{"formula": "bare bixbyite In2O3(111)", "case": "recoil ejection of O from the surface, O sitting 1.36 Å below the top atom, 4-fold coordinated to substrate In, one run after a 7.58 eV kick straight out along the normal, lateral cell area 1.78 nm², 0 K", "xc": "r²SCAN molecular dynamics", "O kinetic energy perpendicular to the surface at 5.68 fs [eV]": 7.23, "O kinetic energy perpendicular to the surface at 11.63 fs [eV]": 6.12, "O kinetic energy perpendicular to the surface at 17.13 fs [eV]": 4.62, "O kinetic energy perpendicular to the surface at 25.12 fs [eV]": 2.68, "O kinetic energy perpendicular to the surface at 35.67 fs [eV]": 1.55, "O kinetic energy perpendicular to the surface at 48.65 fs [eV]": 1.00}